Calculated properties

SnAu2K(201) slab [Pnma]
functional: r²SCAN
work function: 3.47 eV

CdLiNaO2 [P3m1]
functional: r²SCAN
shear modulus: 27 GPa
Young's modulus: 73 GPa

orthorhombic PdS2
functional: rev-vdW-DF2
barrier to sliding: 6.33 meV/Å²
barrier to sliding, at the harder gap if there are two: 6.33 meV/Å²

ilmenite-type ZnGeO3
functional: optB86b-vdW
density: 6.14 g/cm³
energy above competing phases: 14 meV/atom

Gd3Al5O12 [Ia-3d], interstitial F
functional: BEEF-vdW
binding energy of one added F atom: -0.99 eV

Ir3Ti2Li(001) slab [P4/mmm]
functional: the study of adsorption in HSE06 (starting from r2SCAN's structures)
remark: on one of two sides that nearly tie
adsorption energy of H by HSE06: -1.146 eV

La24MgAl7O48 [Cm]
functional: HSE06
remark: the magnetic order is undecided
largest atomic moment: 0.56 μB
magnetisation: 0.01 T

Mg2ZnTe3 [Cc], interstitial F
functional: r2SCAN+rVV10
remark: may include the filling of a band
binding energy of one added F atom: 3.18 eV

Al2GeO5 [Cmcm]
functional: HSE06
computed least direct gap: 6.02 eV

CsScSe2 [R-3m]
functional: r2SCAN+rVV10
volume: 28.7 Å³ per atom

strontianite (SrCO3), (101) slab
functional: r2SCAN+rVV10
surface energy: 0.67 J/m²

Ag3LiO2 [Ibam]
functional: an optimally tuned hybrid (PBE-based, with a spin-orbit correction)
computed excess of the least direct gap over the band gap, by the optimally tuned hybrid: 0.00 eV

TaP2(10-1) slab [C2/m]
functional: r²SCAN
work function: 5.31 eV

InNi6Si [P4/mmm], species: O2
functional: r²SCAN
energy given off on taking up O2: 7.32 eV per molecule
mass that the first step takes up as O2: 6.5 %

Ga3ZnIr4 [P4/mmm]
functional: r²SCAN
density: 15.81 g/cm³
energy above competing phases: -9 meV/atom
cohesive energy: 5.26 eV/atom
states at Fermi level: 0.14 per eV per atom

InZn3La [I4mm]
functional: r2SCAN+rVV10
density: 7.15 g/cm³
energy above competing phases: 27 meV/atom
cohesive energy: 2.80 eV/atom
states at Fermi level: 0.38 per eV per atom

Al3CuEr3Ge2(10-10) slab [P-62m]
functional: PBEsol
work function: 3.13 eV

ordered AuTe0.5S0.5 [Cm]
functional: r²SCAN
electronic permittivity by r2SCAN: 12.32

In6Ni4Ho [I-42m]
functional: r²SCAN
remark: 4f levels left out
computed band gap: 0.00 eV

RuTiAs(110) slab [Ima2]
functional: RPBE
adsorption energy of whole H2 in RPBE: -0.18 eV

VB3 [C2/m]
functional: r²SCAN
elongation of the equilibrium shape: 1.21
flatness of the equilibrium shape: 1.07
share of the equilibrium shape on its main form of face: 39 %
mean surface energy of the equilibrium shape: 2.91 J/m²
formation energy of a 5 nm particle: -0.362 eV per atom
sphericity of the equilibrium shape: 0.92

M'-YTaO4 [P2/c]
functional: r²SCAN
net moment: 0.00 μB per atom

Al2SnO5 [Cmcm], Fe on Al's site
functional: derived from HSE06, and from the study of a defect (r2SCAN, against HSE06's band edges)
distance of Fe's acceptor level from the nearer band edge: 0.77 eV

SnRh5Hf2 [Pbam]
functional: r²SCAN
bulk modulus: 214 GPa